DFT results

harmonic transition-state theory on optB88-vdW//rev-vdW-DF2 predicts that SiCl₃CH₃* dissociation to CH₃* + SiCl₃* on NiSi₂(111)-Si (remark: the same calculation in rev-vdW-DF2 missed its lab check on barriers) has a 200 °C forward rate constant, log10(k/s⁻¹) of -6.5, a 300 °C forward rate constant, log10(k/s⁻¹) of -3.1, a 400 °C forward rate constant, log10(k/s⁻¹) of -0.7, a log10 of the backward rate constant in site⁻¹ s⁻¹ at 300 °C and unit coverages of -9.4 and a log10 of the reactive sticking coefficient at 300 °C of -15.0.
harmonic transition-state theory on r2SCAN+rVV10//rev-vdW-DF2 predicts that CHOH* dissociation to CH* + OH* on RuAl(100)-Al (remark: the same calculation in rev-vdW-DF2 missed its lab check on barriers) has a 200 °C forward rate constant, log10(k/s⁻¹) of 12.6, a 300 °C forward rate constant, log10(k/s⁻¹) of 12.7, a 400 °C forward rate constant, log10(k/s⁻¹) of 12.7 and a log10 of the backward rate constant in site⁻¹ s⁻¹ at 300 °C and unit coverages of 0.0.